[r2SCAN+rVV10] La2AuAlSe5 (Cmc21): electron density-of-states effective mass = 1.6 mₑ, conduction band effective density of states N_c at 300 K = 4.9e+19 cm^-3, spacing of the two lowest CBs = 0.17 eV, m_h* = 0.85 mₑ, valence band DOS mass = 1.6 mₑ, effective valence band density of states (300 K) = 4.9e+19 cm^-3
[r2SCAN] BaCu2F6 (P21/m): electron density-of-states effective mass = 20 mₑ, conduction band effective density of states N_c at 300 K = 2.2e+21 cm^-3, spacing of the two lowest conduction bands in the spin channel of the CBM = 0.00 eV, valence band DOS mass = 23 mₑ, effective valence band density of states (300 K) = 2.8e+21 cm^-3, VB1–VB2 splitting in the spin channel of the VBM = 0.00 eV
[r2SCAN] LiLa4PdO8 (Cmmm): electron density-of-states effective mass = 5.2 mₑ, conduction band effective density of states N_c at 300 K = 3e+20 cm^-3, spacing of the two lowest conduction bands in the spin channel of the CBM = 2.34 eV, m_h* = 15 mₑ, valence band DOS mass = 17 mₑ, effective valence band density of states (300 K) = 1.7e+21 cm^-3
[r2SCAN] Cs2KNpO4 (P2/m): electron density-of-states effective mass = 2.0 mₑ, conduction band effective density of states N_c at 300 K = 6.9e+19 cm^-3, spacing of the two lowest conduction bands in the spin channel of the CBM = 0.12 eV, energy separation to the opposite-spin conduction band minimum = 0.01 eV, m_h* = 12 mₑ, valence band DOS mass = 8.4 mₑ
[r2SCAN+rVV10] C24H34N2O10 (P-1): electron density-of-states effective mass = 21 mₑ, conduction band effective density of states N_c at 300 K = 2.3e+21 cm^-3, spacing of the two lowest CBs = 0.21 eV, m_h* = 14 mₑ, valence band DOS mass = 11 mₑ, effective valence band density of states (300 K) = 9e+20 cm^-3
[r2SCAN] LaAsO3 (P21/c): electron density-of-states effective mass = 2.2 mₑ, conduction band effective density of states N_c at 300 K = 8e+19 cm^-3, spacing of the two lowest CBs = 0.06 eV, m_h* = 2.4 mₑ, valence band DOS mass = 6.9 mₑ, effective valence band density of states (300 K) = 4.6e+20 cm^-3
[r2SCAN+U] Cu3MgMn4O12 (Im-3): electron density-of-states effective mass = 1.3 mₑ, conduction band effective density of states N_c at 300 K = 3.7e+19 cm^-3, spacing of the two lowest conduction bands in the spin channel of the CBM = 0.00 eV, energy separation to the opposite-spin conduction band minimum = 1.29 eV, m_h* = 1.2 mₑ, valence band DOS mass = 1.4 mₑ
[r2SCAN] Ba2As2O7 (P-1): electron density-of-states effective mass = 0.51 mₑ, conduction band effective density of states N_c at 300 K = 9.1e+18 cm^-3, spacing of the two lowest CBs = 0.70 eV, m_h* = 40 mₑ, valence band DOS mass = 14 mₑ, effective valence band density of states (300 K) = 1.3e+21 cm^-3
[r2SCAN+U] Tl2MgCrF6 (I4/mmm): electron density-of-states effective mass = 0.38 mₑ, conduction band effective density of states N_c at 300 K = 5.9e+18 cm^-3, spacing of the two lowest conduction bands in the spin channel of the CBM = 1.30 eV, energy separation to the opposite-spin conduction band minimum = 0.53 eV, m_h* = 10 mₑ, valence band DOS mass = 9.6 mₑ
[r2SCAN+rVV10] CsRbAsH (Cm): electron density-of-states effective mass = 0.32 mₑ, conduction band effective density of states N_c at 300 K = 4.5e+18 cm^-3, spacing of the two lowest CBs = 0.70 eV, m_h* = 1.2 mₑ, valence band DOS mass = 2.7 mₑ, effective valence band density of states (300 K) = 1.1e+20 cm^-3
[r2SCAN] Rb3PdH5 (P4/mbm): electron density-of-states effective mass = 2.2 mₑ, conduction band effective density of states N_c at 300 K = 8e+19 cm^-3, spacing of the two lowest CBs = 0.00 eV, m_h* = 1.2 mₑ, valence band DOS mass = 1.1 mₑ, effective valence band density of states (300 K) = 3e+19 cm^-3
[r2SCAN+rVV10] CaUAs2 (R-3m): electron density-of-states effective mass = 3.9 mₑ, conduction band effective density of states N_c at 300 K = 2e+20 cm^-3, spacing of the two lowest conduction bands in the spin channel of the CBM = 0.00 eV, m_h* = 3.2 mₑ, valence band DOS mass = 4.7 mₑ, effective valence band density of states (300 K) = 2.6e+20 cm^-3
[r2SCAN] Li2Sc2Pd2PbSn (P-4m2): electron density-of-states effective mass = 4.1 mₑ, conduction band effective density of states N_c at 300 K = 2.1e+20 cm^-3, spacing of the two lowest CBs = 0.00 eV, m_h* = 0.36 mₑ, valence band DOS mass = 2.0 mₑ, effective valence band density of states (300 K) = 6.8e+19 cm^-3
[r2SCAN+rVV10] CdGaSbTe (R3m): electron density-of-states effective mass = 0.036 mₑ, conduction band effective density of states N_c at 300 K = 1.7e+17 cm^-3, spacing of the two lowest CBs = 1.33 eV, m_h* = 0.33 mₑ, valence band DOS mass = 0.83 mₑ, effective valence band density of states (300 K) = 1.9e+19 cm^-3
[r2SCAN+rVV10] Bi2GeSe4 (R-3m): electron density-of-states effective mass = 0.24 mₑ, conduction band effective density of states N_c at 300 K = 2.9e+18 cm^-3, spacing of the two lowest CBs = 0.67 eV, m_h* = 0.32 mₑ, valence band DOS mass = 0.33 mₑ, effective valence band density of states (300 K) = 4.8e+18 cm^-3
[r2SCAN+U] KCr5O8 (C2/m): electron density-of-states effective mass = 8.4 mₑ, conduction band effective density of states N_c at 300 K = 6.1e+20 cm^-3, spacing of the two lowest conduction bands in the spin channel of the CBM = 0.00 eV, m_h* = 6.0 mₑ, valence band DOS mass = 4.3 mₑ, effective valence band density of states (300 K) = 2.3e+20 cm^-3